DFT results

Q: What does LDA give for zinc-blende MgSe [F-43m]?
A: The hole mass (harmonic mean over directions) is 0.443 m_e.

Task: estimate the r2SCAN-L result for an isolated sheet of F2H2Sn [P21] (2-layer-thick film).
Answer: hole mass (harmonic mean over directions) 2.345 m_e

Task: estimate the PBEsol result for CdHgMg2Te4 [P3m1].
Answer: hole mass (harmonic mean over directions) 0.168 m_e, shear modulus (Hill average) 12.30 GPa, Young's modulus (Hill average) 33.36 GPa, elastic constant C11 56.78 GPa and elastic constant C12 32.72 GPa

Q: What does N12 give for GeO4Sr2 [I4/mmm] (remark: doubtful)?
A: The hole mass (harmonic mean over directions) is 1.396 m_e.

Q: What does rev-vdW-DF2 give for a sheet of Bi2Sb2STe5 [Cm] (2 layers)?
A: The hole mass (harmonic mean over directions) is 0.263 m_e.

Task: estimate the r²SCAN result for Ca2Pb4S3Se3 [Pmmm].
Answer: hole mass (harmonic mean over directions) 0.281 m_e and median energy of the optical transitions 3.908 eV

Task: estimate the TASK result for HfO8SiSn2 [Immm].
Answer: hole mass (harmonic mean over directions) 1.411 m_e

Task: estimate the PBEsol result for Li3Na2O4Ru [C2].
Answer: hole mass (harmonic mean over directions) 2.200 m_e, largest spin moment on one atom 2.114 μB and energy of mixing from Li5RuO4 and Na5RuO4 in the C2/m structure 42.27 meV/atom

Task: estimate the HSE06 result for a sheet of Sn2InSbTe5 [P21] (2 layers) (remark: doubtful: differences from other cells or methods may come from unequal k-meshes, smearings or other settings).
Answer: hole mass (harmonic mean over directions) 0.264 m_e

Task: estimate the r²SCAN result for FrK2NbO4 [I-42m].
Answer: hole mass (harmonic mean over directions) 2.897 m_e

Task: estimate the r2SCAN+D3(BJ) result for a sheet of MgI2 [R-3m] (2 layers).
Answer: hole mass (harmonic mean over directions) 0.721 m_e

Task: estimate the r2SCAN+D3(BJ) result for an isolated sheet of 1T-HfSe2 [P-3m1] (2-layer-thick film).
Answer: hole mass (harmonic mean over directions) 0.199 m_e

Task: estimate the r²SCAN result for HNSr [Cmcm].
Answer: hole mass (harmonic mean over directions) 0.609 m_e

Q: What does PBEsol give for Zn3Sn2SiO9 [C2] (remark: doubtful)?
A: The hole mass (harmonic mean over directions) is 1.805 m_e.

Task: estimate the r²SCAN result for CsS2Sc [R3m] (remark: doubtful).
Answer: hole mass (harmonic mean over directions) 0.608 m_e

Q: What does r²SCAN give for BiCa2F [P21/c]?
A: The hole mass (harmonic mean over directions) is 0.333 m_e.

Task: estimate the r²SCAN result for AsO12Sb3Zn6 [Pc] (remark: doubtful).
Answer: hole mass (harmonic mean over directions) 3.053 m_e

Q: What does PBEsol give for Al2S4Sr [I422] (remark: doubtful)?
A: The hole mass (harmonic mean over directions) is 1.334 m_e.

Q: What does PBEsol+D3(BJ) give for CdCl2 [R-3m] (remark: doubtful)?
A: The hole mass (harmonic mean over directions) is 1.293 m_e.

Q: What does optB88-vdW give for an isolated sheet of PtSe4Sn [C2/m] (3-layer-thick film)?
A: The hole mass (harmonic mean over directions) is 0.407 m_e.

Q: What does mBEEF give for IO6PbSc [P312]?
A: The hole mass (harmonic mean over directions) is 0.676 m_e.

Q: What does vdW-DF give for I5K2Mn [I4mm]?
A: The hole mass (harmonic mean over directions) is 1.041 m_e and the largest spin moment on one atom is 4.016 μB.

Task: estimate the r²SCAN result for Te2SeSO8 [Cm].
Answer: hole mass (harmonic mean over directions) 3.492 m_e, median energy of the optical transitions 6.967 eV and energy of mixing from TeSO4 and TeSeO4 in the Ima2 structure -0.835 meV/atom

Task: estimate the LDA result for Ge4Sn2SeTe5 [Cm] (remark: doubtful: the cells may differ in a second way, such as a distortion that only some of them made, so their differences needn't come from the stated change).
Answer: hole mass (harmonic mean over directions) 0.054 m_e

Task: estimate the rev-vdW-DF2 result for LiH3SO [C2/m].
Answer: hole mass (harmonic mean over directions) 1.666 m_e

Q: What does r²SCAN give for an isolated sheet of ClHOTh [R-3m] (1-layer)?
A: The hole mass (harmonic mean over directions) is 1.572 m_e.

Task: estimate the vdW-DF3-opt2 result for a sheet of Sn2PtSe6 [R-3] (2 layers).
Answer: hole mass (harmonic mean over directions) 2.004 m_e

Task: estimate the rev-vdW-DF2 result for P2Se3 [P21/c] (remark: doubtful: it relaxed to a cell whose proportions differ from the given one's by over 8%).
Answer: hole mass (harmonic mean over directions) 0.779 m_e

Q: What does PBEsol give for BK2LiP2 [C2/m]?
A: The hole mass (harmonic mean over directions) is 0.794 m_e, the shear modulus (Hill average) is 12.08 GPa, the Young's modulus (Hill average) is 31.03 GPa, the highest zone-centre vibration of the computed cell is 1143 cm⁻¹, the Poisson's ratio (Hill average) is 0.285 and the longitudinal speed of sound in a polycrystal is 4.678 km/s.

Task: estimate the r2SCAN+D3(BJ) result for ordered Si0.5Ge0.5S2 [I41/a] (remark: doubtful).
Answer: hole mass (harmonic mean over directions) 0.940 m_e and Poisson's ratio (Hill average) 0.250

Q: What does PBEsol give for ordered Sc0.8Ga0.2N [Immm]?
A: The hole mass (harmonic mean over directions) is 0.400 m_e, the shear modulus (Hill average) is 142.8 GPa, the Young's modulus (Hill average) is 349.9 GPa, the Poisson's ratio (Hill average) is 0.226 and the longitudinal speed of sound in a polycrystal is 9.091 km/s.

Q: What does SG4 give for H6Li2O3S [Amm2]?
A: The hole mass (harmonic mean over directions) is 1.190 m_e.